formula & system & functional & remark & energy level above the valence band of silicon for a vertical change of charge state from -1 to 0 [eV] & relaxation energy after the vertical transition from charge -1 to 0 [eV] & mass-weighted displacement ΔQ between charge states 0 and -1 [amu^½ Å] \\
\hline
H interstitial near the Si(001) interface with Si$_{4}$O$_{5}$N$_{2}$ & d = 8.2 Å into Si from interface 2, 2-fold Si coordination for q = +1, 1-fold for q = -1 & HSE06 & one site in one model; a metastable level; this method missed its lab check; includes rebonding & 0.39 & 0.37 & 4.9 \\